Simulation summary

Compound; System; Theory; Remark; Log10 of the prefactor of the reaction from the adsorbed state in s⁻¹ (250 °C); Log10 of the rate constant of the reaction from the adsorbed state in s⁻¹ (250 °C)
clean TiN(100); "reaction Ru(cymene)(chd) → Ru(cymene)* + chd* (Ru(cymene)(chd) = (1,3-cyclohexadiene)(p-cymene)ruthenium) at a full inhibitor layer of butanethiol (bound by BuSH → C4H9S* + ½ H2; 5.6 per nm²), less one molecule per cell,, 1.78 nm² supercell, gas pressure 10 Pa"; transition-state theory on r2SCAN+rVV10; "not checked against measurements; from a constrained structure, not a true saddle; the reference layer relaxed to a lower form; with estimated vibrations"; 12.6; -70.5